Calculated properties

rev-vdW-DF2 run on reaction Al(CH3CH(CH2)CH3)2(hfac)* → Al(CH3CH(CH2)CH3)(hfac)* + CH3CH(CH2)CH3* on Al/Cu-terminated θ-CuAl2(101), hfac: hexafluoroacetylacetonate (remark: this method puts whole depositions too far uphill; the surface itself rearranges) finished: reaction energy with each species adsorbed separately = -0.53 eV
rev-vdW-DF2 run on step in which adsorbed RuCl(CO)₃ and adsorbed AlH₃Cl react to give adsorbed RuHCl(CO)₃ and adsorbed AlH₂Cl on Al/Ru-terminated RuAl(110) (remark: this method puts whole depositions too far uphill) finished: reaction energy with each species adsorbed separately = -0.54 eV
RPBE//rev-vdW-DF2 run on reaction ZrCp2Cl2* + AlI2* → ZrCp2Cl* + AlClI2* on Al-terminated D023-ZrAl3(110) (remark: this method puts whole depositions too far uphill) finished: reaction energy with each species adsorbed separately = -0.12 eV
optB88-vdW//rev-vdW-DF2 run on conversion of surface-bound HCOOH to surface-bound CHOH and one O adatom on Ru(0001) with acac preadsorbed at an areal density of 2.5 nm⁻², 1.59 nm² cell, acac: acetylacetonate (remark: not checked against measurements) finished: reaction energy with each species adsorbed separately = -0.77 eV
r2SCAN+rVV10//rev-vdW-DF2 run on dissociation of SiH₃CH₃* into SiH₂CH₃* and H* on the Si-terminated Mo₃Si(110) surface precovered with 8.9 Si atoms/nm², cell cross-section 1.35 nm^2 (remark: not checked against measurements) finished: reaction energy with each species adsorbed separately = -1.19 eV
r2SCAN+rVV10 run on Ni(111) at a terrace loading of 1.2 I/nm², etch step *NiI + *I → NiI2(g) (the Ni is an adatom, and takes I from the terrace), 0.83 nm^2 surface supercell (remark: not checked against measurements) finished: ΔE to the adsorbed final state, prior to desorption = -0.19 eV
rev-vdW-DF2 run on cyclo[CCHCHCHCHCH]* + O* → cyclo[CCCHCHCHCH]* + OH* on Rh(100) (remark: not checked against measurements) finished: reaction energy with each species adsorbed separately = -0.08 eV
RPBE//rev-vdW-DF2 run on decomposition of surface-bound CH₂CHCH to surface-bound CHCHCH and hydrogen adatom on Pt(111) (remark: not checked against measurements) finished: reaction energy with each species adsorbed separately = 0.27 eV
optB88-vdW//rev-vdW-DF2 run on Ir(CH₂CHCH₂)(ad) + O(ad) → Ir(ad) + CH₂CH(CH₂)O(ad) on Ir(100) (remark: this method puts whole depositions too far uphill) finished: reaction energy with each species adsorbed separately = 0.21 eV
r2SCAN+rVV10 run on SnF4(001), ligand transfer F* + BCl3 → Cl* + BFCl2, which hands Cl to a top Sn atom (originally bonded to 6 F; already with 2 Cl in place of as many F), 1.65 nm² cell (remark: not checked against measurements; a state may be metastable) finished: E_rxn for the most stable form of the surface found, isolated reactants to isolated products = -0.29 eV
rev-vdW-DF2 run on the reaction Ni(EtCp)2* → Ni(cyclo[C(CHCH3)CHCHCHCH])(EtCp)* + H* on Ni/Si-terminated NiSi(010) (axes b < a < c) (remark: this method puts whole depositions too far uphill; an adsorbate's ring lies on the surface, and has nearly left its metal) finished: reaction energy with each species adsorbed separately = -1.39 eV
optB88-vdW//rev-vdW-DF2 run on reaction of adsorbed Hf(NH₃)F₄ to give adsorbed Hf(NH₂)(HF)F₃ on a slab of HfN(100) terminated by Hf/N (remark: this method puts whole depositions too far uphill) finished: reaction energy with each species adsorbed separately = 1.39 eV
RPBE//r2SCAN+rVV10 run on hydroxylated m-HfO₂(-111) with 2.3 terminal and 2.3 bridging OH groups per nm², reaction O-H* + O-Zr(OH)3* → (O)2Zr(OH)2* + H2O (condensation; following O-H* + ZrCl4 → O-ZrCl3* + HCl and then O-ZrCl3* + H2O → O-ZrCl2(OH)* + HCl and then O-ZrCl2(OH)* + H2O → O-ZrCl(OH)2* + HCl and then O-ZrCl(OH)2* + H2O → O-Zr(OH)3* + HCl; the grafted Zr is bonded to two O and one OH of the surface), periodic surface cell, 1.31 nm² (remark: not checked against measurements) finished: reaction energy including product desorption = 1.68 eV, reaction energy to separated products at the most favorable site found = 0.88 eV, energy change of reaction up to the adsorbed products = 0.87 eV, E_des of the gaseous product = 0.81 eV
RPBE//rev-vdW-DF2 run on AlHCl₂* dissociating to AlHCl* + Cl* on Al/Cu-terminated η2-CuAl(001) (b < c < a) (remark: this method puts whole depositions too far uphill) finished: reaction energy with each species adsorbed separately = -0.16 eV
r2SCAN+rVV10 run on β-Si₃N₄(0001) with surface group densities of 6.0 nm⁻² for OH and 6.0 nm⁻² for NH, etch step (*N)2SiF2 + HF(g) → (*N)SiF3 + *NH (HF breaking the Si-N back bond; once the site has reacted with 1 HF; the site also has a dative bond to *NH2), supercell cross-section 1.50 nm² (remark: not checked against measurements; other bonds change too; the surface is metastable, as it has a lower form) finished: E(product) − E(separated reactants) at the best site found = -1.81 eV
HSE06-D3(BJ)//r2SCAN+rVV10 with a CCSD(T) cluster correction run on noncrystalline SiO₂ surface with 4.1 OH per 100 Å², etch step (*O)2SiF2 + H(g) → (*O)SiHF2 + *O• (H• breaking the Si-O back bond, from the Si side; once the site has reacted with 1 HF), Si–F = 1.57/1.58 Å and Si–O = 1.60/1.61 Å for one Si of the site before scission of its 1.61 Å bond, 1.45 nm² supercell (remark: not checked against measurements; its electronic state is in doubt; one patch of a glass that a learned potential made; one site of one small amorphous model; other bonds change too; the surface is metastable, as it has a lower form) finished: product energy minus the sum of the isolated reactant energies = 1.96 eV